When gaseous MoBr4 (name: molybdenum tetrabromide) is calculated with B2GP-PLYP-D3(BJ)//ωB97X-D3(BJ) (remark: the singlet is spin-contaminated, so the true gap is probably about twice this), the electronic energy of the singlet relative to the triplet is 0.34 eV.
We ran ωB97M-V//ωB97X-D3(BJ) on gaseous TiCl2I⁻ (triplet, anion of: dichloroiodotitanium) (remark: the singlet is spin-contaminated, so the true gap is probably about twice this) and found that its electronic energy of the singlet relative to the triplet is 0.31 eV.
We ran r²SCAN-D4//ωB97X-D3(BJ) on gaseous NiCl2(py) (name: dichloro(pyridine)nickel) (remark: the singlet is spin-contaminated, so the true gap is probably about twice this) and found that its electronic energy of the singlet relative to the triplet is 0.46 eV.
We ran PBE0-D3(BJ)//ωB97X-D3(BJ) on gaseous Sn(SiH3)⁻ (triplet, anion of: (silyl)tin) (remark: the singlet is spin-contaminated, so the true gap is probably about twice this) and found that its electronic energy of the singlet relative to the triplet is 0.22 eV.
We ran B2GP-PLYP-D3(BJ)//ωB97X-D3(BJ) on gaseous IrBr3 (name: iridium tribromide) and found that its electronic energy of the singlet relative to the triplet is 0.13 eV and its electronic energy of the quintet relative to the triplet is 0.36 eV.
We ran r²SCAN-D4//ωB97X-D3(BJ) on gaseous WFCl3 (name: trichlorofluorotungsten) (remark: the singlet is spin-contaminated, so the true gap is probably about twice this) and found that its electronic energy of the singlet relative to the triplet is 0.36 eV.
We ran ωB97M-V//ωB97X-D3(BJ) on gaseous Te(SiH3)⁺ (triplet, cation of: (silyl)tellurium) (remark: the singlet is spin-contaminated, so the true gap is probably about twice this) and found that its electronic energy of the singlet relative to the triplet is 0.32 eV.
When gaseous MoOF⁻ (triplet, anion of: fluorooxomolybdenum) is calculated with r²SCAN-D4//ωB97X-D3(BJ) (remark: the singlet is spin-contaminated, so the true gap is probably about twice this), the electronic energy of the singlet relative to the triplet is 0.14 eV.
We ran B2GP-PLYP-D3(BJ)//ωB97X-D3(BJ) on gaseous Mo(EtCp)2H⁺ (triplet, cation of: bis(ethylcyclopentadienyl)hydridomolybdenum) (remark: a ground state's spin is unsure) and found that its electronic energy of the singlet relative to the triplet is -0.21 eV.
We ran ωB97M-V//ωB97X-D3(BJ) on gaseous Se(SiMe3)⁺ (triplet, cation of: (trimethylsilyl)selenium) (remark: the singlet is spin-contaminated, so the true gap is probably about twice this) and found that its electronic energy of the singlet relative to the triplet is 0.39 eV.
When gaseous Ga(AsH3)⁻ (triplet, anion of: (arsine)gallium) is calculated with ωB97M-V//ωB97X-D3(BJ) (remark: the singlet is spin-contaminated, so the true gap is probably about twice this), the electronic energy of the singlet relative to the triplet is 0.13 eV.
When gaseous IrO3⁻ (triplet, anion of: iridium trioxide) is calculated with ωB97M-V//ωB97X-D3(BJ) (remark: the singlet is spin-contaminated, so the true gap is probably about twice this), the electronic energy of the singlet relative to the triplet is 0.38 eV.